Calculated properties

| Compound | Theory | Remark | Result |
|---|---|---|---|
| the gas-phase abstraction Si(CH3)3(N(CH3)2) + CH3 → Si(CH3)3(N(CH2)(CH3)) + CH4 | r²SCAN-D4//ωB97X-D3(BJ) | - | ΔH_rxn at 298 K -59.3 kJ mol⁻¹ |
| gas-phase reaction SiH3(NEt2) → SiH4 + EtN=CHMe | ωB97M-V//PBE0-D3(BJ) | not checked against measurements | enthalpy of reaction at 298 K 113.1 kJ mol⁻¹; ΔG (298 K, 1 bar) 69 kJ mol⁻¹; ΔG (500 K, 1 bar) 38 kJ mol⁻¹; ΔG (700 K, 1 bar) 7 kJ mol⁻¹ |